{"formula": "Sn3IrS8", "sg": "R-3m", "xc": "r2SCAN+rVV10", "elastic tensor component C11 [GPa]": 146, "elastic tensor component C12 [GPa]": 47.4, "elastic tensor component C13 [GPa]": 16.5, "elastic tensor component C33 [GPa]": 42.1, "elastic tensor component C44 [GPa]": 0.8, "elastic tensor component C14 [GPa]": -5.3}